Calculated properties

formula  system  functional  remark  result
polar o-phase (Pca21) ZrO2 (110) film with 8 layers of metal ions and vacuum on both sides  polar c axis, coverage of 5 H2O per 37 Å² on each face  PBEsol on r2SCAN+rVV10 geometries  not checked against measurements; some molecules are loosely bound and turn easily; sensitive to the arrangement of H  unsigned vacuum potential jump ΔV_vac between opposite faces 0.00 eV
gas-phase ion-pair formation e⁻ + CH2C≡CH → CH2C⁺ + CH⁻ + e⁻  parent molecule: propargyl radical  r2SCAN-D4//ωB97X-D3(BJ)  not checked against measurements  0 K thermochemical threshold energy 16.82 eV
PH3 on clean Ta(110)  coverage 0.81 per nm², reacted: split into P (on Ta) and 3 × H (on Ta), 3 P-H bonds opened  r2SCAN+rVV10  this method missed its lab check  ΔE_ads, reactive, from the gas phase (exothermic < 0) -5.70 eV
titanium–iodine neutral-atom pair in isolation  lowest electronic state found, head-on collision, vs. center-of-mass energy  scalar-relativistic CCSD(T)  not checked against measurements; less sure, as one determinant describes the pair poorly  distance of closest approach at 1 eV 1.980 angstrom; distance of closest approach at 3 eV 1.888 angstrom; distance of closest approach at 10 eV 1.700 angstrom
Cu (fcc) sigma-3 (111)[1-10] symmetric tilt grain boundary containing W  0.66 nm² per solute atom  RPBE  the same calculation in r2SCAN missed its lab check  energy change on moving the solute from a substitutional site in bulk Cu to the most stable segregation site -0.04 eV
amorphous multicomponent oxide with In, Ga and Zn cations in a mole ratio of 4:2:3  O atom (bonded to 3 In and 1 Zn at 2.12 to 2.23 Å), defect-free, melt-quenched sample 1  r2SCAN with semicore states  such values missed their lab check; a learned potential made the glass; the sign means little, as η is near 1  oxygen-17 quadrupolar coupling C_Q -2.10 MHz
bare α-Al2O3(0001)  ordered monolayer of the amine C4H11N (R-NH2 → RNH2*, R = butyl)  rev-vdW-DF2  not checked against measurements; a small difference, which magnifies errors  reaction energy ΔEr per molecule inserted into the monolayer (from 2.56 to 3.41 molecules/nm², negative if downhill) -1.5 eV; reaction energy ΔEr per molecule inserted into the monolayer (from 3.41 to 5.11 molecules/nm², negative if downhill) -1.1 eV
InGaZnO4 (amorphous)  In atom (with a share of the trapped electrons; neighbours O at 2.10, 2.31 and 2.43 Å; nearest metal Zn at 2.64 Å; 2.85 Å from the defect) at interstitial H (charge -1; as a hydroxyl; nearest metals Ga at 2.3 Å, Ga at 2.5 Å, Zn at 2.8 Å, In at 2.9 Å and In at 3.0 Å)  HSE06 on r2SCAN geometries  such values missed their lab check, which had only other elements; a learned potential made the glass; it may ionize in a larger cell; metals trap two of the electrons, and in HSE06 such forms are almost never as stable as charge +1; includes a lasting rearrangement of the glass  ¹¹⁵In C_Q -449 MHz; η (EFG) 0.52
the aqueous equilibrium [MoO4]²⁻ + H4SiO4 ⇌ [MoO3(H2SiO4)]²⁻ + H2O  ligand, in any protonation state: silicate  r2SCAN-D4/SMD//B3LYP-D4 with 12 explicit outer waters  not checked against measurements, and ωB97M-V/SMD's mean absolute error on binding constants is 1.8 log units  log10(Keq) at T = 25 °C -5.7
gaseous SiI2  name: diiodosilylene  r2SCAN-D4//ωB97X-D3(BJ)  not checked against measurements  vertical electron affinity EA_v 1.61 eV; adiabatic electron affinity (AEA) 1.90 eV; vertical electron detachment energy of the anion 1.94 eV
[Ni(NH3)(H2O)5]²⁺(aq)  spin-1 octahedral complex  ωB97M-V/SMD//B3LYP-D4 with no outer waters  -  IAO charge on Ni 1.39 e; intrinsic atomic orbital charge on the ammonia ligand 0.15 e; mean IAO partial charge on the H₂O ligands 0.09 e; most positive H atomic charge (IAO) 0.434 e; Ni spin population 1.77
aqueous conversion of [Cu(H2O)4]⁺ and CH4N2S into [Cu(CH4N2S)(H2O)3]⁺ and H2O  ligand, in any protonation state: thiourea  PBE0-D3(BJ)/SMD//B3LYP-D4 with no outer waters  the same calculation in ωB97M-V/SMD missed its lab check; the method's mean absolute error on like measurements is 8.8 log units  lg K for complex formation at 25 °C 9.1